Task: estimate the transition-state theory on rev-vdW-DF2//r²SCAN+rVV10 result for (2,4-dimethylpentadienyl)(ethylcyclopentadienyl)ruthenium adsorbed on a full inhibitor layer of (dimethylamino)trimethylsilane (bound by SiMe3(NMe2) → SiC5H14N* + ½ H2; 1.9 per nm²) on bare Ru(0001) (1.57 nm² cell, gas at 10 Pa) (remark: not checked against measurements; with estimated vibrations).
Answer: common logarithm of the fraction of sites occupied by the intact molecule at equilibrium at 250 °C, disregarding reactions -10.0

Q: What does ωB97M-V//ωB97X-D3(BJ) give for the gas-phase dissociative electron attachment e⁻ + Zr(MeCp)Me(OMe) → Zr(MeCp)(OMe) + CH3⁻ (remark: not checked against measurements)?
A: The minimum energy thermochemically required for the reaction at 0 K is 3.04 eV.

Task: estimate the B2GP-PLYP-D3(BJ)//ωB97X-D3(BJ) result for the gas-phase dissociative electron attachment e⁻ + Mo(NtBu)(NH2) → Mo(NtBu)⁻ + NH2 (remark: not checked against measurements; spin-contaminated).
Answer: minimum energy thermochemically required for the reaction at 0 K 3.44 eV

Q: What does HSE06 hybrid DFT give for a complex of the fluorine interstitial and a phosphorus-on-silicon substitution (F_i–P_Si) in α-quartz silica (P3221) (charge +1, spin 1/2, about C1 symmetry, nucleus: O with 2 Si at 1.63 to 1.65 Å, 2.18 Å from the atom with the most spin) (remark: HSE06, which gave the structure, may spread the hole too far)?
A: The p contribution to the site's PAW-sphere spin magnetisation is 0.160 electrons.

Q: What does RPBE//rev-vdW-DF2 give for Ir(111) with adsorbed SiH2Cl (remark: the same calculation in rev-vdW-DF2 missed its lab check)?
A: The ΔEf (vs. SiH4(g), HCl(g), H2(g)) is -1.49 eV.

Task: estimate the scalar-relativistic r²SCAN result for a two-atom system of uncharged Zn and In in free space (lowest electronic state found, the interaction energy over the bare nuclei's repulsion) (remark: not checked against measurements).
Answer: φ(r = 2.2 Å) 4.55e-05, φ(r = 2.4 Å) -1.88e-05 and φ(r = 2.6 Å) -4.7e-05

Q: What does PBE0-D3(BJ)//ωB97X-D3(BJ) give for the gas-phase dissociative electron attachment e⁻ + GeCl3(OPh) → GeCl2(OPh) + Cl⁻ (remark: not checked against measurements)?
A: The minimum energy thermochemically required for the reaction at 0 K is 0.26 eV.

Task: estimate the r²SCAN+rVV10 result for pyrrole adsorbed on hydroxylated monoclinic HfO2(-111), with 2.3 terminal OH and 2.3 bridging OH per nm² (coverage 0.76 per nm², intact).
Answer: substrate deformation energy E_def,sub 0.22 eV, energy cost of distorting the adsorbate from its free geometry to its adsorbed geometry 0.09 eV, interaction energy of the strained adsorbate and surface in the distortion/interaction analysis -1.40 eV and nonlocal dispersion component of E_ads -0.39 eV

Q: What does HSE06 on r²SCAN geometries give for a Zn atom (bonded to 4 O; 2.37 Å from the defect) at interstitial H (charge +1; as a hydroxyl; nearest metals Zn at 2.4 Å, In at 2.4 Å, In at 2.7 Å, In at 2.8 Å and In at 3.0 Å) in amorphous oxide with a metal composition of In:Ga:Zn = 4:2:3 (remark: such values missed their lab check; a learned potential made the glass)?
A: The ⁶⁷Zn NQCC (C_Q) is 28.7 MHz.

Task: estimate the HSE06-D3(BJ)//r²SCAN+rVV10 result for the etch step (*Si)2(*SiF)Si• + Br2(g) → (*Si)2(*SiF)SiBr + Br(g) (the dangling bond taking Br from Br2) on Si(100)-2×1 with the dangling bond of every dimer atom saturated by one F (1.18 nm² cell) (remark: its k-points omit Γ, so the gap may be too wide).
Answer: calculated electronic band gap of the thin slab prior to the step, with surface states included 1.44 eV, highest occupied level of the slab relative to the vacuum level before reaction -6.73 eV and lowest unoccupied orbital energy of the initial slab on the absolute vacuum scale -5.29 eV

Task: estimate the one-shot HSE06 on r²SCAN+rVV10 orbitals and geometries result for a freestanding HfO2 membrane with (-111) faces and 6 cation layers, derived from the monoclinic P21/c polymorph (bare, doped with 1 La for Hf and 1 F for O per 44 Å² cell, dopants in the outermost cation layer) (remark: not checked against measurements; the k-mesh can miss a band edge).
Answer: ionisation potential of the dopant-side surface 6.61 eV, VBM depth below the far-side vacuum level 7.60 eV, χ (dopant-side surface) 1.22 eV, electron affinity of the far surface 2.22 eV and calculated bandgap energy (counting any surface states) 5.38 eV

Q: What does r2SCAN meta-GGA give for an O atom (bonded to 1 In, 1 Ga and 1 Zn; 2.90 Å from the defect) at an O vacancy holding one H (charge +1; as H on metal; the missing O was bonded to 1 In and 2 Ga; nearest metals In at 1.9 Å, Ga at 2.4 Å, Ga at 2.7 Å, Zn at 3.2 Å and Zn at 3.3 Å) in amorphous oxide with a metal composition of In:Ga:Zn = 2:1:1 (remark: not checked against measurements; a learned potential made the glass; without the cell's charged background, about 0.2 eV higher per unit of positive charge; with the core hole its sign may differ)?
A: The O 1s binding energy shift without final-state effects, relative to the O average in the defect-free film is -0.59 eV and the initial-state O 1s core-level shift (CLS) from the same atom's binding energy in the pristine structure is -0.33 eV.

Q: What does rev-vdW-DF2 give for dissociation of surface-bound cyclo[CH2CH2CH2CH2CH] into cyclo[CH2CH2CH2CHCH]* and H* on NbSi2(10-12) terminated by Si (remark: not checked against measurements)?
A: The ΔE of reaction with adsorbates at infinite separation is 0.19 eV.

Q: What does ωB97M-V/SMD//B3LYP-D4 give for the aqueous cleavage of the Si-O bond of Si(OSiH3)F2-OSiH3 (a cluster model of SiO2) by water (helped by NH3) (3 further explicit waters, etchant at 1 mol/L, associative path) (remark: this method missed its lab check)?
A: The Gibbs energy change ΔG for forming the prereaction complex from the separated reactants at 25 °C is 29.1 kJ mol⁻¹, the Gibbs free energy of the first transition state (Si-O bond formation and H transfer) relative to the separated reactants at 25 °C is 39.5 kJ mol⁻¹, the ΔG(separated reactants → intermediate adduct) at 25 °C is -16.0 kJ mol⁻¹, the G_rel(TS2) at 25 °C (Si–O bond rupture, isolated reactants = 0) is 42.9 kJ mol⁻¹ and the relative Gibbs energy of the post-reaction complex (25 °C, separated reactants as zero) is -10.1 kJ mol⁻¹.

Task: estimate the PBE0-D3(BJ)//ωB97X-D3(BJ) result for the gas-phase dissociation Mo(EtCp)(CO)2(NO) → Mo(EtCp)(CO)(NO) + CO (remark: not checked against measurements).
Answer: BDE(0 K) 2.33 eV

Q: What does HSE06 on r²SCAN geometries give for an In atom (neighbours O at 2.06, 2.10, 2.18, 2.22 and 2.26 Å; nearest metal Zn at 3.11 Å; 4.61 Å from the defect) at an O vacancy (charge +1; the missing O was bonded to 3 In and 1 Zn; nearest metals Zn at 1.8 Å, In at 2.0 Å, In at 2.3 Å, In at 2.5 Å and Ga at 3.6 Å) in amorphous InGaZnO4 (remark: a learned potential made the glass; this form is never the stable one in HSE06)?
A: The s-like net spin within the atom's PAW radius is 0.005 electrons, the p spin population ρp inside the atom's PAW sphere is 0.002 electrons and the net spin of d character in the atom's projector augmented-wave sphere is 0.000 electrons.

Q: What does PBEsol + Landauer transport give for the fcc Cu(111) / D513 Ni2Al3(11-20) junction (listed from the bottom up, matched at 12:2 surface cells, strained by up to 2.8%, close-packed rows parallel) (remark: the same calculation in r2SCAN missed its lab check on sharp joins of pure metals; an idealized interface)?
A: The specific resistance is 0.704 fΩ m², the ⟨R⟩ for electrons impinging from the bottom Cu lead is 54.8 %, the average reflection probability of electrons arriving from the overlying Ni2Al3 is 16.0 % and the Landauer conductance divided by cross-sectional area is 0.5031 ×10¹⁵ S/m².

Q: What does r2SCAN meta-GGA give for an O atom (bonded to 1 In and 3 Zn; 3.64 Å from the defect) at interstitial H (charge +1; as a hydroxyl; nearest metals Zn at 2.3 Å, Zn at 2.4 Å, Zn at 2.4 Å, Zn at 2.5 Å and Zn at 2.9 Å) in amorphous In-Zn-O with In:Zn = 1:5 (remark: not checked against measurements; a learned potential made the glass; includes a lasting rearrangement of the glass; without the cell's charged background, about 0.2 eV higher per unit of positive charge; with the core hole its sign may differ)?
A: The O 1s binding energy shift without final-state effects, relative to the O average in the defect-free film is -0.13 eV and the initial-state O 1s core-level shift (CLS) from the same atom's binding energy in the pristine structure is 0.03 eV.

Q: What does ωB97X-D3(BJ) give for the gas-phase reaction Ti(N(CH3)2)4 + SiH(NH2)3 → TiH(N(CH3)2)3 + Si(NH2)3(N(CH3)2) (second reactant: a molecular model of a hydride on nitride; surface modeled: silicon nitride)?
A: The entropy of activation at 298 K and 1 bar (singlet pathway, from separated reactants) is -208.4 J/(mol K) and the zero-point vibrational energy contribution to the enthalpy of activation from separated reactants along the singlet path is 9.7 kJ mol⁻¹.

Q: What does B3LYP-D4/C-PCM give for the GeH(GeH3)F-GeH3 + HO2⁻ reaction (aqueous Ge-Ge oxidation, cluster model of Ge) (3 further explicit waters, etchant at 1 mol/L, multistep oxidation) (remark: this method missed its lab check; ωB97M-V's barriers for Ge and SiGe are far above those from measured etch rates)?
A: The Gibbs free energy increase at 25 °C between the two points that define the ωB97M-V barrier is 65.9 kJ mol⁻¹.

Task: estimate the DFT-LDA result for Er-doped layered hexagonal GaN (25% of cation sites, layers held flat) (stress-free, one quasi-random Ga36Er12N48 cell) (remark: not checked against measurements).
Answer: unit-cell edge length a 3.446 Å and c-axis lattice parameter 4.672 Å

Task: estimate the transition-state theory on rev-vdW-DF2//r²SCAN+rVV10 result for the reaction OH* + BuSH → SBu* + H2O (BuSH = butanethiol) on Cu2O(100) with 5.6×10¹⁴ cm⁻² bridging OH (copper native oxide model) (1.43 nm² cell, gas at 10 Pa) (remark: this method missed its lab check on sticking probabilities).
Answer: Arrhenius activation energy at 250 °C, relative to the adsorbed state 0.52 eV, log10(k/s⁻¹) from the adsorbed state at 250 °C 7.4, log10 of the back-reaction rate constant in s⁻¹ at 250 °C 9.0 and log10 of the reactive uptake coefficient at 250 °C -4.4

Task: estimate the HSE06 on r²SCAN geometries result for the intrinsic stacking fault (ISF) on (111) in cubic BeSe (beryllium selenide) (F-43m) (repeated every 51 Å) (remark: a shift away from the gap comes only from the repetition).
Answer: calculated BGN -0.015 eV, valence band edge shift with respect to the perfect crystal 0.018 eV and conduction band offset relative to the perfect crystal (positive upward) 0.034 eV

Task: estimate the rev-vdW-DF2//r²SCAN+rVV10 result for Cl-substituted 4H-SiC(0001):OH (initially one OH per top-layer Si, 1.0 OH nm⁻² replaced) (0.98 nm² cell) (remark: on the hexagonally stacked one of this polytype's two terraces; r2SCAN+rVV10 missed its lab check on level shifts; the starting surface has a lower form).
Answer: modification-induced vacuum level shift, measured against the potential deep inside the slab 0.15 eV

Q: What does PW6B95-D3(BJ)//ωB97X-D3(BJ) give for the gas-phase reaction Ru(cyclo[CHCHCHCHN])(EtCp) + Si(OH)(NH2)3 → Ru(OSi(NH2)3)(EtCp) + cyclo[CHCHCHCHNH] (second reactant: a molecular model of a silanol on nitride; surface modeled: silicon nitride) (remark: not checked against measurements; the saddle lies below the separated products; another of the model's groups binds in the highest saddle, which may lie too low; part of the path wasn't followed, so the barrier may be higher)?
A: The Δ‡H at 298 K (singlet PES, referenced to separated reactants) is 78.3 kJ mol⁻¹.

Task: estimate the ωB97M-V//ωB97X-D3(BJ) result for the gas-phase dissociation HfCpMe3⁻ → HfCpMe2 + CH3⁻ (remark: not checked against measurements; the ion is at best metastable).
Answer: dissociation energy at 0 K 3.07 eV

Q: What does r2SCAN meta-GGA give for the bcc Mo(110)/Mo(110) interface with 10.7 × 10¹⁴ O atoms/cm² between the two sides (listed from the bottom up, close-packed rows parallel) (remark: an idealized interface)?
A: The average Bader charge of O atoms in the interlayer is -1.19 e and the minimum O-Mo internuclear distance is 2.02 Å.

Q: What does r²SCAN with spin–orbit coupling + Boltzmann transport with a constant mean free path give for Chevrel-phase lanthanum molybdenum sulfide (r2SCAN structure) (remark: not checked against measurements)?
A: The orbital MR (B ⊥ I, Bλ = 100 T nm, three-axis average) is 1.1 %, the orbital MR (B ⊥ I, Bλ = 1000 T nm, three-axis average) is 33 %, the longitudinal orbital magnetoresistance Δρ/ρ at Bℓ = 100 T nm, averaged over three axes is 0.48 % and the longitudinal orbital magnetoresistance Δρ/ρ at Bℓ = 1000 T nm, averaged over three axes is 18 %.

Task: estimate the r²SCAN+rVV10 result for wurtzite AlN with Lu on 33.3% of the cation sites ((0001) film at +2% biaxial strain, one quasi-random Al32Lu16N48 cell) (remark: not checked against measurements).
Answer: ε⊥(0) relative to c at fixed strain 9.62 and static dielectric constant along c at fixed strain 13.47

Task: estimate the r²SCAN+rVV10 result for wurtzite Al0.67Sc0.33N doped with 12.5% In on the cation sites (stress-free, one quasi-random Al26Sc16In6N48 cell, uniform polarization reversal through the layered hexagonal structure) (remark: not checked against measurements).
Answer: ΔEsw (switching barrier) 110.3 meV per formula unit, E_reversed − E_initial (dopants fixed in place) 6.6 meV per formula unit and spontaneous polarization Ps (half the switched charge along c) 108.9 μC/cm2

Task: estimate the ωB97M-V//PBE0-D3(BJ) result for the gas-phase reaction Al(NMe2)3 + H2S → Al(NMe2)2(SH) + HNMe2 (remark: not checked against measurements).
Answer: reaction enthalpy ΔHr at T = 298 K -25.7 kJ mol⁻¹, ΔG (298 K, 1 bar) -37 kJ mol⁻¹, ΔG (500 K, 1 bar) -45 kJ mol⁻¹ and ΔG (700 K, 1 bar) -53 kJ mol⁻¹

Task: estimate the rev-vdW-DF2 result for SiCl2I2* → SiCl2I* + I* on Ru/Si-terminated RuSi(110) with the CsCl structure (remark: it probably has a faster way to split).
Answer: Si–I distance in the transition state, breaking bond 3.06 Å, magnitude of the imaginary vibrational wavenumber at the saddle point, slab kept rigid 26 cm⁻¹, transition-state net Bader charge of the adsorbate -0.34 e and zero-point energy correction to the forward activation energy -0.03 eV